Calculated properties

We ran r2SCAN on an O vacancy with added 2 F near the interface of Al2O3 on Al0.25Ga0.75N(0001) (1.1 Å into the amorphous Al2O3 from interface 2, the N face, (000-1), of Al0.25Ga0.75N against Al2O3) (remark: one site in one model; the defect moves or rebonds away from this site; not checked against measurements) and found that its Eb relative to 2 free F atoms (positive if bound), at fixed charge q = 0 is 10.87 eV, its binding energy (positive if bound) relative to 2 free F atoms (Fermi level at mid-gap of Al0.25Ga0.75N) is 10.87 eV and its binding energy (positive if bound) relative to 2 free F atoms (Fermi level at the CBM of Al0.25Ga0.75N) is 10.87 eV.